* electron-impact fragmentation of RhCl4 gas into the cation RhCl3⁺ and the atomic anion Cl⁻: r2SCAN-D4//ωB97X-D3(BJ) (remark: not checked against measurements; a ground state's spin is unsure) thermodynamic threshold energy at 0 K 8.24 eV
* S segregated to the Σ75 (3 $\bar{4}$ 0)/(2 $\bar{1}$1 10) asymmetric grain boundary (52.2°) in fcc Rh, lowest-energy structure located, 3.69 solutes per nm²: LAK + Landauer transport (remark: the same calculation in r2SCAN missed its lab check on pure metals' clean boundaries) change in specific resistance relative to the clean grain boundary 0.124 fΩ m², areal resistance 0.527 fΩ m², mean reflection coefficient for electrons arriving from the (3 $\bar{4}$ 0) grain 55.4 %, mean reflection coefficient for electrons arriving from the (2 $\bar{1}$1 10) grain 55.0 %, specific Landauer conductance (per unit area) 1.049 ×10¹⁵ S/m²
* gaseous Mo(CO)3(PMe3), name: tricarbonyl(trimethylphosphine)molybdenum: ωB97X-D3(BJ) maximum C–Mo–P valence angle 177 degrees
* beta-Si3N4 (P63/m), C on Si's site next to Mg on Si's site, charge 0, C1 symmetry, atom: the defect's C, with 3 N as neighbours: DFT (r2SCAN) (remark: further local modes may be missing) highest single-atom vibrational wavenumber with all other atoms frozen 1205 1/cm, second-highest vibrational wavenumber from the single-atom partial Hessian (all other atoms frozen) 1018 1/cm, Einstein-oscillator wavenumber ν̃_E for one atom vibrating along its axis of smallest force constant in an otherwise rigid lattice 668 1/cm
* hydroxylated monoclinic ZrO2(-111), with 4.5 bridging OH per nm², tetrakis(dimethylamido)hafnium adsorbed on a full inhibitor layer of acetylacetone (enol) (bound by Hacac + OH* → C5H7O2* + H2O; 3.0 per nm²), 1.33 nm² cell, gas at 10 Pa: transition-state theory on optB88-vdW//r2SCAN+rVV10 (remark: not checked against measurements; with estimated vibrations) log10(θ) at adsorption-desorption equilibrium for the intact molecule, 250 °C, reactions ignored -8.5
* Ru (0001), bare, reaction Hf(NEtMe)4 → Hf(NEtMe)3* + NEtMe* (Hf(NEtMe)4 = tetrakis(ethylmethylamido)hafnium) at a full inhibitor layer of aniline (bound by aniline → C6H6N* + ½ H2; 1.9 per nm²), 1.57 nm² surface unit cell: optB88-vdW//r2SCAN+rVV10 (remark: not checked against measurements) apparent activation energy relative to the separated reactants 0.51 eV, reaction barrier from the adsorbed state 1.87 eV, shift of the transition-state energy by the inhibitor, inhibited less uninhibited surface, each at its best site 2.82 eV, ΔE$_{rxn}$ (separated reactants → adsorbed products) -0.98 eV
* SrTiO$_{3}$ (perovskite, 8 f.u. cell, 4 La in place of Sr, 4 Ga in place of Ti), one quasi-random atomic arrangement, lattice vectors frozen at their stress-free values, symmetry P1, pseudo-cubic axes a, b, c from shortest to longest, one domain at 0 K: DFT (PBEsol) (remark: the same calculation in r2SCAN+rVV10 missed its lab check; the cell is polar, so this may be a frozen ferroelectric's response; omits the quantum motion that keeps real SrTiO3 non-polar) mean static dielectric constant ε$_{0}$ 65.1, static dielectric constant ε$_{0}$ in the a direction 69.8, zero-frequency dielectric constant for E ∥ b 58.1, static dielectric tensor component ε$_{cc}$ 67.2
* fluorine–hafnium neutral-atom pair in isolation, lowest state found, impact parameter b = 0, vs. E$_{cm}$: scalar-relativistic CCSD(T) (remark: not checked against measurements; lacks spin-orbit coupling, which matters here) distance of closest approach at 1 eV 1.385 Å, distance of closest approach at 3 eV 1.349 Å, distance of closest approach at 10 eV 1.255 Å, distance of closest approach at 30 eV 1.103 Å, distance of closest approach at 100 eV 0.886 Å
* gas-phase reaction AgCl → Ag + Cl: a collision-limit estimate on r2SCAN-D4//PBE0-D3(BJ) (remark: not checked against measurements) upper-bound log10 k(p→∞) at 200 °C, with k in s⁻¹ -19.9, upper-bound log10 k(p→∞) at 300 °C, with k in s⁻¹ -13.8, upper-bound log10 k(p→∞) at 400 °C, with k in s⁻¹ -9.6
* Hf$_{2}$Si$_{2}$O$_{5}$N$_{2}$ in the amorphous state, reaction Si-O + H2O → Si-OH + H-O of one molecule with one Si-O bond, breaking one 1.62 Å bond picked so that both TS and product lie low in energy, where the target Si bonds to 3 O and 1 N and the outgoing O has 2 bonds to Si meeting at 132°: PBE0-D3(BJ) on r2SCAN+rVV10 geometries (remark: a learned potential made the glass) calculated band gap E$_{g}$ at Γ of the pristine host (no molecule present) 4.85 eV, calculated zone-center band gap of the supercell with the intact molecule next to the reaction site 5.13 eV, calculated zone-centre energy gap of the cell at the reaction's saddle point 5.14 eV, calculated product-state energy gap of the cell at the Gamma point 5.18 eV
* gaseous Sn(SH)4, name: tetrakis(sulfanyl)tin: ωB97M-V//ωB97X-D3(BJ) ΔE for cation relaxation from the neutral equilibrium structure -0.78 eV, energy change on structural relaxation of the anion after vertical electron attachment -1.19 eV
* SiO$_{2}$(101) (α-cristobalite, 4.9 single silanols/nm²), band of the twist of SiH2 bonded to two O (one mode per cell) at the reacting site after the step O-SiH3* + H2O → O-SiH2(OH)* + H2 (earlier: SiH3(NiPr2) binds at O-H and loses NiPr2 as HNiPr2), 1.6 nm² supercell: DFT (PBEsol) (remark: not checked against measurements; the product may have lower forms) surface-normal component of the infrared intensity per cell 13 km/mol
* In$_{2}$O$_{3}$ in the amorphous state, O atom (bonded to 4 In at 2.13 to 2.41 Å), non-defective cell, melt-quench realization 4: r2SCAN with semicore states (remark: such values missed their lab check; a learned potential made the glass) ¹⁷O NMR quadrupolar coupling parameter C_Q -1.12 MHz
* a-In–Ga–Zn–O with cation ratio In:Ga:Zn = 10:1:1, O atom (bonded to 4 In; to 3 In without the defect; 3.89 Å from the defect) at an O vacancy holding two H (charge 0; as two H on metals; the missing O was bonded to 3 In and 1 Zn; nearest metals In at 2.1 Å, In at 2.2 Å, Zn at 2.3 Å, In at 3.1 Å and In at 3.2 Å): HSE06 on r2SCAN geometries (remark: such values missed their lab check; a learned potential made the glass) ¹⁷O NMR quadrupolar coupling parameter C_Q 3.95 MHz
* reaction [Ru(C$_{2}$H$_{6}$O$_{7}$P$_{2}$)(H$_{2}$O)$_{4}$]⁺(aq) ⇌ [Ru(C$_{2}$H$_{5}$O$_{7}$P$_{2}$)(H$_{2}$O)$_{4}$](aq) + H⁺(aq), ligand, in any protonation state: 1-hydroxyethane-1,1-diphosphonate: ωB97M-V/C-PCM//B3LYP-D4 with no outer waters and a literature proton hydration energy (remark: the same calculation in ωB97M-V/SMD missed its lab check) acid dissociation constant (pKa) at 25 °C -1.1
* AlCl3 on the bare Si(111) (2×2) adatom–rest-atom surface, coverage 0.65 per nm², intact: r2SCAN+rVV10 length of the shortest adsorbate-to-surface Al-Si bond 2.47 Å, largest Al-Cl bond length change, adsorbed minus free molecule 0.077 Å